Simulation summary

formula; symmetry; case; functional; remark; result
Y2ScAlO6; P21/c; positive charge carriers (holes); r2SCAN + SOC; -; "thermopower S with 1e+18 carriers/cm³ at room temperature 595 uV/K; thermopower S with 1e+19 carriers/cm³ at room temperature 398 uV/K; thermopower S with 1e+20 carriers/cm³ at room temperature 218 uV/K; thermopower S with 1e+21 carriers/cm³ at room temperature 117 uV/K"
SrAu2F8; I422; -; hybrid DFT (HSE06); -; "ε∞ 2.32; RI 1.52; refractive index anisotropy (Δn) 0.048; sub-bandgap reflectance 0.043; clamped-ion polarisability 13.3 Å³ per formula unit"
SiO2; Ibam; mobile electrons; r2SCAN + SOC; -; "thermopower S with 1e+18 carriers/cm³ at room temperature -406 uV/K; thermopower S with 1e+19 carriers/cm³ at room temperature -215 uV/K; thermopower S with 1e+20 carriers/cm³ at room temperature -70 uV/K"
Sr2InF7; P21/c; absolute temperature 300 K; DFT (r2SCAN); -; "frequency below which phonons contribute 50% of κL 46 cm-1; frequency below which phonons contribute 90% of κL 143 cm-1"
Cu3AsSeS3; Cm; -; r2SCAN + SOC; The undoped crystal's own electrons and holes change the coefficient by 10 μV/K or more up to 10²⁰ per cm³ at 300 K, up to 10²¹ at 600 K and up to 10²¹ at 900 K, and the second set's often at heavier doping and lower temperature too. Those values hang on the overlap, and on giving electrons and holes the same relaxation time. r2SCAN can close a real gap. HSE06 gives these bands a gap of 0.39 eV; "Seebeck coefficient S of the undoped material at room temperature 34 uV/K; Seebeck coefficient S of the undoped material at 600 K 45 uV/K; Seebeck coefficient S of the undoped material at 900 K 51 uV/K"
Sc2Te; Pnma; -; DFT (r2SCAN); -; "mean Sc on-site force constant 92 N/m; mean Te on-site force constant 120 N/m"
YCuSnSe2S; Cmcm; mobile electrons; r2SCAN + SOC; -; "(S²σ/τ)_max at room temperature 21 ×10¹⁰ W/(m K² s); (S²σ/τ)_max at T = 600 K 46 ×10¹⁰ W/(m K² s); (S²σ/τ)_max at T = 900 K 65 ×10¹⁰ W/(m K² s)"
La2Zr2O7; C2/m; positive charge carriers (holes); HSE06 + SOC; -; "thermopower S with 1e+18 carriers/cm³ at 600 K 779 uV/K; thermopower S with 1e+19 carriers/cm³ at 600 K 581 uV/K; thermopower S with 1e+20 carriers/cm³ at 600 K 383 uV/K; thermopower S with 1e+21 carriers/cm³ at 600 K 190 uV/K"
SrAlON; Pca21; at 600 K; DFT (r2SCAN); -; "50% quantile of the κL-weighted phonon frequency distribution for a 100 nm grain size 105 cm-1; 90% quantile of the κL-weighted phonon frequency distribution for a 100 nm grain size 519 cm-1"
ZnInGaSe2S2; C2; -; hybrid DFT (HSE06); -; "ε∞ 5.75; RI 2.40; refractive index anisotropy (Δn) 0.033; sub-bandgap reflectance 0.169; clamped-ion polarisability 25.0 Å³ per formula unit"
GaSiAsSe; P3m1; absolute temperature 300 K; r2SCAN+rVV10; -; "median speed of the phonons responsible for heat conduction along the easiest heat-flow direction 2.2 km s⁻¹; median lifetime of the phonons responsible for heat conduction along the easiest heat-flow direction 46 ps"
CuGaTeSe; I212121; -; r2SCAN and r2SCAN+rVV10; -; "ε∞ 10.7; ε_ion 2.16; RI 3.28; refractive index anisotropy (Δn) 0.037; sub-bandgap reflectance 0.284; clamped-ion polarisability 17.6 Å³ per formula unit"
ErZnAsO; P4/nmm; -; r2SCAN + SOC; -; Seebeck coefficient S of the undoped material at 900 K 361 uV/K
CsTi3O(PO4)(P2O7)2; Cm; -; DFT (r2SCAN); -; "largest electro-optic tensor element rij 4.96 pm/V; maximum electro-optic figure of merit n³r 28.4 pm/V; largest n³r divided by the dielectric constant along the field 2.88 pm/V"
Y3MnO7; C2221; -; r2SCAN+U and HSE06; -; ε(0) 18.1
Ba2HfO4; Pbam; electrons; r2SCAN + SOC; -; "thermopower S with 1e+18 carriers/cm³ at room temperature -441 uV/K; thermopower S with 1e+19 carriers/cm³ at room temperature -248 uV/K; thermopower S with 1e+20 carriers/cm³ at room temperature -89 uV/K; thermopower S with 1e+21 carriers/cm³ at room temperature -24 uV/K"